Q: What does HSE give for a manganese-for-hafnium substitution in monoclinic HfO<sub>2</sub> (P2<sub>1</sub>/c) (charge +1, spin 2, about C1 symmetry, nucleus: Mn with 6 O at 1.84 to 2.07 Å, part of the defect and with the most spin) (remark: transition-metal guests' couplings missed their lab check; the ground state is unsure; the orbital term is left out, and may be large)?
A: The smallest-magnitude principal value of the ⁵⁵Mn hyperfine tensor is -90.0 MHz, the manganese-55 hyperfine tensor eigenvalue with the second-largest absolute value is -97.5 MHz, the ⁵⁵Mn principal hyperfine coupling constant (largest in magnitude) is -99.6 MHz and the core-polarization (CP) term of the ⁵⁵Mn isotropic HFCC is -196 MHz.

Task: estimate the r²SCAN result for interstitial S in Cu (Fm-3m).
Answer: defect relaxation volume (216-site supercell) 24.9 Å^3, minimum interatomic distance between the defect atom and Cu 2.13 angstrom and Bader charge on the S point-defect atom -0.80 e

Q: What does r²SCAN give for H interstitial in amorphous In-Ga-Zn-O (In:Ga:Zn = 4:2:3) (N = 168 atoms, sample 5, E<sub>F</sub> − E<sub>CBM</sub> = 0, with respect to ½H<sub>2</sub>) (remark: a learned potential made the glass; the activation energy is too high, to judge by measurements)?
A: The sum of the lowest formation energy and the long-range migration barrier, charge +1 is 0.03 eV.

Task: estimate the ωB97X-D3(BJ) result for gaseous CoClBr2⁻ (quartet, anion of: dibromochlorocobalt).
Answer: Co Hirshfeld charge 0.23 e, Cl Hirshfeld charge -0.41 e, partial charge per Br atom (Hirshfeld) -0.41 e, Co Hirshfeld spin population 2.69, Cl Hirshfeld spin population 0.11 and Hirshfeld spin population on each Br atom 0.10

Q: What does r²SCAN give for a carbon-for-sulfur substitution in tungstenite (WS<sub>2</sub>) (P6<sub>3</sub>/mmc) (2H, expt. lattice, q = 0, defect point group C_3v)?
A: The average distance between the defect C atom and 3 neighboring W atoms is 2.019 angstrom and the net spin magnetic moment is 0 Bohr magnetons.

Q: What does HSE give for interstitial nitrogen diffusion in diamond cubic Si (Fd-3m) (path: the lowest for long-range travel, charge -1)?
A: The diffusion energy barrier is 0.45 eV.

Q: What does r²SCAN + Landauer transport give for Σ3 (112)[1-10] symmetric tilt grain boundary of CsCl-structured RuAl with substitutional Mg on Ru sites (solute concentration per unit boundary area: 1.15 nm⁻²) (remark: this method missed its lab check on pure metals' clean boundaries; may not be converged)?
A: The increase in resistance-area product over the clean boundary is 0.239 fΩ m², the resistance-area product is 0.894 fΩ m², the mean electron reflectivity is 54.9 % and the conductance per area from the Landauer formula is 0.6140 ×10¹⁵ S/m².

Task: estimate the PBEsol (partly with r²SCAN force constants) + T-matrix and Boltzmann transport result for interstitial hydrogen in 4H-SiC (polytype 4H, defect charge +1, defect conc. 1E20/cm3, excl. free-carrier scattering, directional avg.) (remark: the same calculation in r2SCAN missed its lab check on dopants that give free carriers; the defect's scattering is probably a little low; rough, as an atom is too loosely held to be harmonic; rough, as it relaxed to another structure than r2SCAN's; that move may be an artifact of one k-point; rough, as its distortion may be an artifact of one k-point).
Answer: phononic thermal conductivity k<sub>ph</sub> at 200 K 559 W m⁻¹ K⁻¹, phononic thermal conductivity k<sub>ph</sub> at 400 K 199 W m⁻¹ K⁻¹ and phononic thermal conductivity k<sub>ph</sub> at 600 K 125 W m⁻¹ K⁻¹

Q: What does LAK on r²SCAN geometries give for an O atom (neighbours Ga at 1.86 Å (which has 3 O), In at 2.10 Å (6 O), In at 2.25 Å (6 O); 2.81 Å from the defect) at interstitial H (charge -1; as H on metal; nearest metals Ga at 1.6 Å, Zn at 2.9 Å, Ga at 3.2 Å, In at 3.2 Å and Ga at 3.3 Å) in amorphous InGaZnO<sub>4</sub> (remark: such values missed their lab check; a learned potential made the glass; usually not the lowest form at this charge)?
A: The ¹⁷O quadrupolar coupling constant C_Q is 4.98 MHz and the asymmetry parameter η of the electric field gradient tensor is 0.30.

Task: estimate the r²SCAN+rVV10 on rescaled rev-vdW-DF2 geometries result for subsurface interstitial H under the Al(111) surface (2.0 H atoms/nm², most stable site 2.15 to 4.3 Å deep) (remark: the same calculation in rev-vdW-DF2 missed its lab check on pure metals).
Answer: E<sub>abs</sub> = E(host + H) − E(host) − ½ E(H<sub>2</sub>, gas) 0.64 eV and energy relative to the H adatom 0.43 eV

Task: estimate the PBEsol ΔSCF on r²SCAN+rVV10 geometries result for a surface Ti atom (bonded to 5 N, and to O of the adsorbate; 0.1 Å below the adsorbate-free surface's top heavy atom; one of 2 alike) beside intact adsorbed CF3COOH on pristine TiN(100) (coverage 0.86 × 10¹⁴ cm⁻²) (remark: its lab check passed, but had no case like this; its calibration, in a metal, may not carry over; at best metastable, as a reacted form is lower).
Answer: Ti 2p3/2 BE (vs. E<sub>F</sub>, one-point calibration to experiment) 454.80 eV

Task: estimate the rev-vdW-DF2 result for Mo(CH3C(O)CC(CH3)O)(acac) adsorbed on Mo(110) (acac: acetylacetonate) (remark: this method missed its lab check).
Answer: formation energy relative to Mo(s), CH<sub>4</sub>(g), H<sub>2</sub>O(g) and H<sub>2</sub>(g) 5.49 eV

Q: What does optB88-vdW//rev-vdW-DF2 give for the reaction Al(CH3CH(CH2)CH3)2(Me-amd)* → Al(CH3CH(CH2)CH3)2* + Me-amd* on Al/Co-terminated CoAl(110) (Me-amd: N,N'-dimethylacetamidinate) (remark: the same calculation in rev-vdW-DF2 missed its lab check; the program warned about an electronic state)?
A: The E<sub>a</sub> from the adsorbed reactant is 0.13 eV.

Q: What does LAK give for Ca<sub>2</sub>Ag<sub>7</sub> (Cmcm) (DFT-r2SCAN optimised structure, b<sub>0</sub> < a<sub>0</sub> < c<sub>0</sub>)?
A: The a-axis ρ₀λ figure of merit in the constant-mean-free-path approximation is 17.1 ×10⁻¹⁶ Ω m², the resistivity–mean free path product for transport along b, constant-λ approximation is 17.1 ×10⁻¹⁶ Ω m², the c-axis ρ₀λ figure of merit in the constant-mean-free-path approximation is 15.1 ×10⁻¹⁶ Ω m² and the resistivity × mean free path (constant MFP, based on direction-averaged conductivity) is 16.4 ×10⁻¹⁶ Ω m².

Q: What does rev-vdW-DF2 on r²SCAN+rVV10 geometries give for one HCl molecule in amorphous Si<sub>46</sub>N<sub>32</sub>C<sub>26</sub>H<sub>28</sub> (SiCN:H, [H] = 21 at.%) (at the minimum-energy site of one simulation cell, centre 2.26 Å from the closest atom of the guest-free glass, closest contact H···C = 1.90 Å) (remark: not checked against measurements; the glass is a bond-switching model; for the intact gas, which may also react with the glass)?
A: The dissolution energy (referenced to the free gas, negative if favorable) is 0.10 eV.

Task: estimate the r²SCAN result for the P21/c monoclinic phase of ZrO<sub>2</sub> with Sr dopants at 3.12% of cation sites and charge-neutralizing O vacancies at 1.56% of sites (in-plane cell vectors of the polar phase's (001) plane scaled by -1% biaxial strain, own orientation of lowest energy, one special quasi-random Zr<sub>31</sub>SrO<sub>63</sub> cell) (remark: not checked against measurements).
Answer: energy difference from the polar Pca2_1 film, E − E<sub>film</sub>(Pca2_1) -28.6 meV per formula unit

Q: What does ωB97X-D3(BJ) give for gaseous InH(NMe2)2⁻ (doublet, anion of: bis(dimethylamido)hydridoindium)?
A: The ZPE correction is 4.514 eV.

Task: estimate the r²SCAN+rVV10//rev-vdW-DF2 result for cyclo[CH(SiCl)CHCHCHCH] adsorbed on Ni/Si-terminated NiSi(111) (remark: the same calculation in rev-vdW-DF2 missed its lab check).
Answer: energy of formation from HCl(g), SiH<sub>4</sub>(g), CH<sub>4</sub>(g) and H<sub>2</sub>(g) 3.68 eV

Q: What does GGA-PBEsol give for LaIrIn<sub>5</sub> (P4/mmm) (r2SCAN-optimized geometry)?
A: The G/A (ballistic) across (001) is 0.345 ×10¹⁵ S/m², the G/A (ballistic) across (100) is 0.439 ×10¹⁵ S/m², the G/A (ballistic) across (110) is 0.473 ×10¹⁵ S/m², the G/A (ballistic) across (101) is 0.425 ×10¹⁵ S/m² and the G/A (ballistic) across (111) is 0.456 ×10¹⁵ S/m².

Q: What does r²SCAN+rVV10 give for MeCHO adsorbed on dried amorphous SiO2, with strained, exposed Si and 1.4 free OH per nm² (molecularly adsorbed at 0.69 per nm²) (remark: one small patch, and a learned potential made the glass; the surface is metastable, as it has a lower form; at best metastable, as a reacted form is lower in r2SCAN+rVV10)?
A: The Bader net charge on the adsorbed molecule or its fragments is 0.03 e and the E<sub>vac</sub>(after adsorption) − E<sub>vac</sub>(before adsorption) is -1.02 eV.

Task: estimate the PBE0-D3(BJ) result for the gas-phase reaction Al(CF3)Cl2 → Al(CF3)Cl + Cl.
Answer: Al-Cl bond length to the leaving ligand in the reactant 2.067 angstrom, Wiberg-Mayer bond order to the leaving group (total) 0.99, relaxed bond force constant k<sub>relaxed</sub> for the bond that dissociates 284 N/m, sum of Bader atomic charges over the leaving ligand in the reactant -0.80 e and electronic dissociation energy to unrelaxed fragments 481 kJ mol⁻¹

Q: What does GGA-PBEsol give for h-Al<sub>2</sub>Ti (crystal structure from r2SCAN, cell edges a, c, b in order of increasing length)?
A: The a-axis ρ₀λ figure of merit in the constant-mean-free-path approximation is 14.4 ×10⁻¹⁶ Ω m², the resistivity–mean free path product for transport along b, constant-λ approximation is 20.2 ×10⁻¹⁶ Ω m², the c-axis ρ₀λ figure of merit in the constant-mean-free-path approximation is 24.1 ×10⁻¹⁶ Ω m² and the resistivity × mean free path (constant MFP, based on direction-averaged conductivity) is 18.7 ×10⁻¹⁶ Ω m².

Q: What does rev-vdW-DF2 give for the reaction AlCpI2* → AlCpI* + I* on Al/Sc-terminated Al3Sc(111) (remark: this method missed its lab check)?
A: The E<sub>a</sub> from the adsorbed reactant is 0.08 eV and the transition-state energy referenced to the vapor-phase reactant is -2.37 eV.

Q: What does B2GP-PLYP-D3(BJ)//ωB97X-D3(BJ) give for gaseous Se(OH)(OiPr) (name: hydroxo(isopropoxo)selenium) (remark: not checked against measurements; the ion is at best metastable)?
A: The ionization energy (adiabatic) is 8.14 eV.

Task: estimate the rev-vdW-DF2//r²SCAN+rVV10 result for the ligand transfer O* + SiF4 → O-SiF3* + F*, which hands F to a top Ga atom (originally bonded to 3 O) on pristine β-Ga<sub>2</sub>O<sub>3</sub>(010) (A = 1.37 nm² per surface cell) (remark: not checked against measurements; a higher saddle may lie on the way; the saddle covers only a later part of the step; the saddle covers only part of the step; the surface is metastable, as it has a lower form).
Answer: reverse reaction barrier 0.29 eV

Task: estimate the GGA-PBEsol result for the P21/c monoclinic phase of Hf<sub>0.75</sub>Zr<sub>0.25</sub>O<sub>2</sub> with Al dopants at 12.5% of cation sites and charge-neutralizing O vacancies at 3.12% of sites (0 GPa, Hf<sub>21</sub>Zr<sub>7</sub>Al<sub>4</sub>O<sub>62</sub> quasirandom supercell, single configuration) (remark: not checked against measurements).
Answer: ⟨ε<sub>∞</sub>⟩ 4.78

Task: estimate the GGA-PBEsol result for a cell of 16 MgO formula units in the NaCl structure with 2 Be substituting for Mg (one quasi-random cell, (001) film at +2% biaxial strain, space group P1, pseudocubic axes a ≤ b, single domain at 0 K and fixed strain) (remark: not checked against measurements; r2SCAN+rVV10 misses the rise in permittivity seen in real (Be,Mg)O films).
Answer: effective dielectric constant perpendicular to the film plane over a ±1 MV/cm field range 8.85, out-of-plane polarization change ΔP<sub>⊥</sub> under a field of 1 MV/cm applied in the stiffer sense 0.69 μC cm⁻² and electrostatic energy density stored at 1 MV/cm in the dielectrically stiffer direction along the film normal 0.35 J/cm³

Q: What does r²SCAN+rVV10 give for an isolated slab with 8 metal-atom layers built from bulk P42/nmc Hf<sub>0.5</sub>Zr<sub>0.5</sub>O<sub>2</sub> in the (100) orientation (Miller indices referred to a 3.6 × 3.6 × 5.2 Å cell, alternating Hf and Zr planes, 3 O replaced by NH per 37 Å² cell on each surface) (remark: not checked against measurements; it may have no barrier to the lower form; only metastable)?
A: The E<sub>surf</sub> (mean of both faces, relative to the crystal and free NH3 and H2O at 0 K) is 3.04 J/m2, the E<sub>form</sub> referenced to monoclinic P21/c bulk and free molecular NH<sub>3</sub> and H<sub>2</sub>O at 0 K is 975.0 meV per cation and the excess energy over the most stable geometry identified for the same slab is 31 meV per cation.

Task: estimate the detailed balance with unit sticking on optB88-vdW//rev-vdW-DF2 result for cyclo[CH2CH2CH2CH2CH2CH2CH2CH2] adsorbed on Rh(111) (remark: the same calculation in rev-vdW-DF2 missed its lab check on binding energies).
Answer: desorption rate constant at 200 °C, log10(k/s⁻¹) 6.0, desorption rate constant at 300 °C, log10(k/s⁻¹) 7.8 and desorption rate constant at 400 °C, log10(k/s⁻¹) 9.1

Task: estimate the r²SCAN result for Ca<sub>2</sub>Pd<sub>3</sub>Ge (R-3m).
Answer: lattice parameter a (hexagonal setting) 5.615 angstrom and c-axis length of the hexagonal unit cell 12.312 angstrom

Task: estimate the RPBE//rev-vdW-DF2 result for the reaction Ir(EtCp)(cod)* + H* → Ir(cod)* + EtCpH* on Al/Ir-terminated IrAl(110) (EtCpH: 1-ethylcyclopentadiene, cod: 1,5-cyclooctadiene) (remark: this method puts whole depositions too far uphill).
Answer: ΔE<sub>rxn</sub> (species adsorbed separately) -1.37 eV

Q: What does HSE06 on r²SCAN geometries give for a Zn atom (neighbours O at 1.85, 1.96 and 2.06 Å; nearest metal Zn at 2.57 Å; 1.89 Å from the defect) with the most spin in its sphere at an O vacancy (charge +1; the missing O was bonded to 1 In, 1 Ga and 2 Zn; nearest metals Zn at 1.9 Å, Zn at 1.9 Å, Ga at 2.0 Å, In at 2.4 Å and In at 3.3 Å) in a-In–Ga–Zn–O with cation ratio In:Ga:Zn = 2:3:1 (remark: a learned potential made the glass; the structure isn't a minimum in HSE06; this form is never the stable one in HSE06)?
A: The s contribution to the local spin moment in the PAW sphere is 0.063 electrons, the p-orbital spin population in the atom's PAW sphere is 0.066 electrons and the d-orbital spin population in the atom's PAW sphere is 0.007 electrons.